Simulation summary

Q: What does r²SCAN+rVV10 give for CsK2Bi2Br9 in P321?
A: The effective hole mass parallel to the ab plane is 2.7 mₑ and the hole effective mass along c is 0.50 mₑ.

Q: What does r²SCAN give for Al₃Np(BO₃)₄ in No. 5?
A: The hole effective mass along c is 12 mₑ.

Task: estimate the r²SCAN+rVV10 result for zinc selenite (ZnSeO₃) in No. 12.
Answer: m*h (21° off [101]) 1.6 mₑ, m*h (3° off [101̄]) 2.1 mₑ and effective hole mass parallel to b 2.7 mₑ

Q: What does r²SCAN+rVV10 give for LiGa₃I₄ in No. 139?
A: The effective hole mass parallel to the ab plane is 0.22 mₑ and the hole effective mass along c is 0.20 mₑ.

Task: estimate the r²SCAN result for Ca₆Ge₂O in No. 14.
Answer: effective hole mass parallel to b 2.3 mₑ, hole effective mass mh* at 17° from [001] 2.6 mₑ and hole effective mass at 17° from the normal to the bc plane 2.9 mₑ

Q: What does r²SCAN+rVV10 give for Rb2NaIrCl6 in P-3m1?
A: The effective hole mass parallel to the ab plane is 3.8 mₑ and the hole effective mass along c is 5.4 mₑ.

Task: estimate the r²SCAN result for Na₅Ti₂F₁₃ in No. 12.
Answer: effective hole mass parallel to b 5.1 mₑ and hole effective mass mh* at 2° from [001] 8.5 mₑ

Task: estimate the r²SCAN+rVV10 result for Rb₂TeCl₂F₄ in No. 139.
Answer: effective hole mass parallel to the ab plane 2.9 mₑ and hole effective mass along c 1.1 mₑ

Q: What does r²SCAN give for YBO₂Se in No. 36?
A: The hole effective mass along c is 0.41 mₑ and the mh* along a is 0.79 mₑ.

Task: estimate the r²SCAN result for RaPdPoO₆ in No. 149.
Answer: effective hole mass parallel to the ab plane 8.6 mₑ and hole effective mass along c 4.8 mₑ

Task: estimate the r²SCAN+rVV10 result for C₁₈H₂₄N₄O₈S₂ in No. 2.
Answer: hole eff. mass (5° from a) 12 mₑ and effective mass of holes at 13° to the b-axis 27 mₑ

Q: What does r²SCAN+rVV10 give for C18H14MnN8O4 in P-1?
A: The m*h (15° off [11̄0]) is 42 mₑ.

Q: What does r²SCAN+U give for K2VCl4F2 in C2/m?
A: The effective hole mass parallel to b is 4.2 mₑ and the hole eff. mass (15° from a) is 45 mₑ.

Task: estimate the r²SCAN+rVV10 result for CuSbTe2 in Pnma.
Answer: effective hole mass parallel to b 0.76 mₑ, hole effective mass along c 1.0 mₑ and mh* along a 1.2 mₑ

Q: What does r²SCAN+rVV10 give for C6H6N2O8U in Pc?
A: The hole effective mass mh* at 22° from [001] is 6.0 mₑ and the hole effective mass at 22° from the normal to the bc plane is 20 mₑ.

Task: estimate the r²SCAN+rVV10 result for Pb₃Bi₂Te₆ in No. 166.
Answer: effective hole mass parallel to the ab plane 0.16 mₑ and hole effective mass along c 1.3 mₑ

Q: What does r²SCAN give for Zr₂N₂Se in No. 71?
A: The effective hole mass parallel to b is 0.48 mₑ, the mh* along a is 0.66 mₑ and the hole effective mass along c is 1.7 mₑ.

Q: What does r²SCAN give for RbCuCl₂F in No. 140?
A: The effective hole mass parallel to the ab plane is 1.0 mₑ and the hole effective mass along c is 2.2 mₑ.

Q: What does r²SCAN give for Cs2OsH7 in C2/c?
A: The m*h (6° off [101̄]) is 23 mₑ, the effective hole mass parallel to b is 39 mₑ and the m*h (12° off [101]) is 47 mₑ.

Task: estimate the r²SCAN result for ThOTe in P4/nmm.
Answer: effective hole mass parallel to the ab plane 0.33 mₑ and hole effective mass along c 1.2 mₑ

Task: estimate the r²SCAN+U result for Rb2FeO4 in Pnma.
Answer: effective hole mass parallel to b 7.2 mₑ

Q: What does r²SCAN+rVV10 give for Tl₂BaPuBr₈ in No. 10?
A: The mh* along a is 1.8 mₑ, the effective hole mass parallel to b is 3.3 mₑ and the hole effective mass mh* normal to the (001) plane is 12 mₑ.

Task: estimate the r²SCAN result for Cs₄PtS in No. 123.
Answer: effective hole mass parallel to the ab plane 7.6 mₑ and hole effective mass along c 21 mₑ

Task: estimate the r²SCAN result for YbPuO₄ in No. 166.
Answer: effective hole mass parallel to the ab plane 2.2 mₑ and hole effective mass along c 1.6 mₑ